DFT results

Crystal & Symmetry & System & Functional & Remark & Result \\
\hline
one adsorbed Cu atom at a step along the close-packed direction of Cu(100) with an alternating Cu–Co edge & - & - & transition-state theory on RPBE with PBEsol's prefactor & the same calculation in r2SCAN+rVV10 missed its lab check on barriers; the added element's arrangement is assumed & rate per path of hopping on the terrace (25 °C) 13000 s⁻¹; rate per path of hopping on the terrace (100 °C) 670000 s⁻¹; rate per path of hopping on the terrace (250 °C) 5.8e+07 s⁻¹; rate per path of hopping on the terrace (400 °C) 6.8e+08 s⁻¹ \\
NH₂-terminated α-cristobalite SiO₂(101) surface (4.9 groups per nm²) & - & reaction N-H* + Sn(NMe2)4 → N-Sn(NMe2)3* + HNMe2 (first ligand exchange), slab model with a 1.63 nm² lateral cell & ωB97M-V//r²SCAN+rVV10 & r2SCAN+rVV10 missed its lab check on barriers; the surface is metastable, as it has a lower form & activation barrier (from the adsorbed state) 0.77 eV; transition-state energy (relative to the separated reactants) -0.13 eV; reverse barrier (from the adsorbed products) 0.68 eV; overall barrier (largest rise from any state to a later one, desorption included) 0.77 eV \\
Mo₅As₄ & I4/m, No. 87 & relaxed using the r2SCAN functional & r²SCAN + Boltzmann transport with a constant mean free path & not checked against measurements & transverse orbital magnetoresistance Δρ/ρ (averaged over three axes, with field times mean free path at 100 T nm) 1.3 %; transverse orbital magnetoresistance Δρ/ρ (averaged over three axes, with field times mean free path at 1000 T nm) 34 %; longitudinal orbital magnetoresistance Δρ/ρ (averaged over three axes, with field times mean free path at 100 T nm) 0.74 %; longitudinal orbital magnetoresistance Δρ/ρ (averaged over three axes, with field times mean free path at 1000 T nm) 23 % \\
gaseous InFCl⁺ & - & singlet, cation of: chlorofluoroindium & ωB97X-D3(BJ) & - & In-F distance 1.852 Å; In-Cl distance 2.185 Å; Cl-In-F angle 180 degrees \\
WCl₅(ads) on clean W(110) & - & molecular adsorbate, areal density 0.88 nm⁻² & r²SCAN+rVV10 & at best metastable, as a reacted form is lower in r2SCAN+rVV10 & net Bader charge on the adsorbate -1.67 e; work function change on adsorption 0.52 eV; magnitude of the adsorbate's Hirshfeld spin moment 0.75 μB \\
gas-phase dissociation ZrCpH2 → ZrH2 + Cp & - & - & r²SCAN-D4//ωB97X-D3(BJ) & not checked against measurements & bond dissociation energy at 0 K 4.45 eV \\
Ga-doped wurtzite AlN with Ga on 33.3% of cation sites & - & zero pressure, one Al₃₂Ga₁₆N₄₈ SQS, single-domain state & DFT-HSE06 & not checked against measurements & elastic constant C11 393 GPa; elastic constant C12 138 GPa; elastic constant C13 104 GPa; elastic constant C33 397 GPa; elastic constant C44 113 GPa \\
WC-type molybdenum monocarbide & - & - & RPBE + Boltzmann transport with electron-phonon scattering & the same calculation in r2SCAN missed its lab check & phonon-limited resistivity at 295 K (along a) 8.03 μΩ cm; phonon-limited resistivity at 295 K (along c) 9.97 μΩ cm; phonon-limited resistivity at 295 K (from the conductivity's mean over directions) 8.59 μΩ cm; electron mean free path at 295 K, as ρλ over the phonon-limited resistivity 19.5 nm \\
wurtzite ZnO & P63mc & Si migration by the interstitial mechanism, path: the lowest for long-range travel within one plane, charge +4 & DFT-PBEsol & a rival form or path lies close; not checked against measurements & lowest principal value of the saddle's elastic dipole less the ground state's orientation average (positive if it expands the crystal) 6.0 eV; middle principal value of the saddle's elastic dipole less the ground state's orientation average (positive if it expands the crystal) 11.9 eV; highest principal value of the saddle's elastic dipole less the ground state's orientation average (positive if it expands the crystal) 13.9 eV \\
PtSbS & P213 & r2SCAN structure & r²SCAN + Boltzmann transport with a constant mean free path & not checked against measurements & transverse orbital magnetoresistance Δρ/ρ (averaged over three axes, with field times mean free path at 100 T nm) 1.8 %; transverse orbital magnetoresistance Δρ/ρ (averaged over three axes, with field times mean free path at 1000 T nm) 58 %; longitudinal orbital magnetoresistance Δρ/ρ (averaged over three axes, with field times mean free path at 100 T nm) 0.59 %; longitudinal orbital magnetoresistance Δρ/ρ (averaged over three axes, with field times mean free path at 1000 T nm) 15 % \\
diamond cubic Si & Fd-3m & Sb on Si's site next to interstitial C, charge -1, Cs symmetry, atom: the defect's C, with 3 Si as neighbours & DFT-r2SCAN & - & on-site force constant (stiffest axis, with all other atoms held) 38.5 eV/Å²; on-site force constant (middle axis, with all other atoms held) 25.0 eV/Å²; on-site force constant (softest axis, with all other atoms held) 2.22 eV/Å² \\
reaction Ru(CH3C(O)CHC(CH2)O)(acac)(CO)2* → Ru(acac)(CO)2* + CH3C(O)CHC(CH2)O* on Ru(0001) & - & acac: acetylacetonate & harmonic transition-state theory on optB88-vdW//rev-vdW-DF2 & the same calculation in rev-vdW-DF2 missed its lab check on barriers; no saddle, as the path falls straight to the products & log10 of the forward rate constant in s⁻¹ (200 °C) 7.1; log10 of the forward rate constant in s⁻¹ (300 °C) 8.0; log10 of the forward rate constant in s⁻¹ (400 °C) 8.5; log10 of the backward rate constant in s⁻¹ (300 °C, per site at unit coverages) 4.9 \\
gaseous IrO4⁻ & - & triplet, anion of: iridium tetroxide & r²SCAN-D4//ωB97X-D3(BJ) & the singlet is spin-contaminated, so the true gap is probably about twice this & electronic energy of the singlet relative to the triplet 0.23 eV \\
iridium(III) fluoride & R3̄c, No. 167 & - & RPBE//rev-vdW-DF2 & not checked against measurements & harmonic free energy of formation at 200 °C (from solid Ir and F2 gas at 1 bar) -0.824 eV/atom; harmonic free energy of formation at 300 °C (from solid Ir and F2 gas at 1 bar) -0.761 eV/atom; harmonic free energy of formation at 400 °C (from solid Ir and F2 gas at 1 bar) -0.698 eV/atom \\
an isolated pair of neutral H and Kr atoms & - & lowest electronic state found, head-on collision, by centre-of-mass energy & scalar-relativistic CCSD(T) & not checked against measurements & distance of closest approach (at 1000 eV) 0.1728 Å; distance of closest approach (at 3000 eV) 0.0903 Å \\
N on S's site in free-standing monolayer GaS & - & - & r²SCAN+rVV10 & a lower bound, as the guest's own compounds aren't counted; not checked against measurements & formation energy when neutral (Ga-rich, with N from N2 gas) 0.80 eV; formation energy when neutral (S-rich, with N from N2 gas) 2.26 eV \\